First-principles data

C [#227], +2% biaxial strain in the (110) plane by DFT (PBE) => density 3.377 g/cm³, mean distance to the nearest neighbour 1.554 Å, shortest distance from C to its first shell of neighbours 1.554 Å, longest distance from C to its first shell of neighbours 1.577 Å, strain normal to the (110) plane -0.230 % [observed: unstrained C (diamond, Fd-3m): density = 3.516 g/cm³ (293 K, X-ray)]
MgSc₂GeO₆ [#123] by DFT (PBEsol) => density 4.601 g/cm³, mean distance to the nearest neighbour 1.954 Å, lattice constant a 3.700 Å, lattice constant c 7.456 Å, mean distance from the Sc site to its 12 nearest neighbours 2.635 Å
Mo₃Ir [#223], +1.2% biaxial strain in the (001) plane by DFT (PBEsol) => density 13.01 g/cm³, mean distance to the nearest neighbour 2.547 Å, shortest distance from Mo to its first shell of neighbours 2.451 Å, longest distance from Mo to its first shell of neighbours 3.053 Å, strain normal to the (001) plane -0.780 %
VN [#225] by DFT-LDA => density 6.524 g/cm³, mean distance to the nearest neighbour 2.022 Å, lattice constant a 4.044 Å, mean distance from the V site to its 6 nearest neighbours 2.022 Å [observed: density = 6.102 g/cm³ (NaCl type, X-ray density), a = 4.13 Å (B1 (rock-salt), approximate composition)]
Ba₂ZrVO₆ [#123] by DFT (PBE) => density 6.195 g/cm³, mean distance to the nearest neighbour 2.177 Å, lattice constant a 5.771 Å, lattice constant c 4.127 Å, mean distance from the Zr site to its 6 nearest neighbours 2.101 Å
cubic SrTiO₃ [#221] by DFT (PBEsol) => density 5.152 g/cm³, mean distance to the nearest neighbour 2.109 Å, lattice constant a 3.896 Å, mean distance from the Ti site to its 6 nearest neighbours 1.948 Å [observed: density = 5.12 g/cm³ (tausonite, cubic perovskite), a = 3.905 Å]
fluorite-type CoSi₂ [#225], -1.2% biaxial strain in the (001) plane by DFT (PBE) => density 5.009 g/cm³, mean distance to the nearest neighbour 2.314 Å, shortest distance from Si to its first shell of neighbours 2.314 Å, longest distance from Si to its first shell of neighbours 2.314 Å, strain normal to the (001) plane 1.642 % [observed: unstrained CoSi2 (fluorite, Fm-3m): density = 4.94 g/cm³ (pycnometry)]
Pt₈Bi₂Te [#123] by DFT (PBEsol) => density 17.59 g/cm³, mean distance to the nearest neighbour 2.778 Å, lattice constant a 3.969 Å, lattice constant c 12.63 Å, mean distance from the Bi site to its 12 nearest neighbours 2.925 Å
HfTaSi [#62] by DFT (PBE) => density 12.07 g/cm³, mean distance to the nearest neighbour 2.654 Å, lattice constant a 6.985 Å, lattice constant b 3.618 Å, lattice constant c 8.438 Å, mean distance from the Ta site to its 6 nearest neighbours 2.696 Å
VWTi₂O₈ [#47] by DFT (PBEsol) => density 6.096 g/cm³, mean distance to the nearest neighbour 1.941 Å, lattice constant a 2.874 Å, lattice constant b 6.555 Å, lattice constant c 6.630 Å, mean distance from the V site to its 6 nearest neighbours 1.929 Å
PdSi [#140] by DFT (PBEsol) => density 5.779 g/cm³, mean distance to the nearest neighbour 2.429 Å, lattice constant a 8.202 Å, lattice constant c 4.596 Å, shortest distance from Pd to another atom 2.429 Å [observed: PdSi (Pnma): density = 7.69 g/cm³]
inverse spinel MgGa₂O₄ [#74] by DFT (PBE) => density 5.134 g/cm³, mean distance to the nearest neighbour 1.935 Å, lattice constant a 5.897 Å, lattice constant b 5.984 Å, lattice constant c 8.350 Å, shortest distance from Ga to another atom 1.882 Å [observed: MgGa2O4 (spinel, Fd-3m): density = 5.298 g/cm³ (X-ray density)]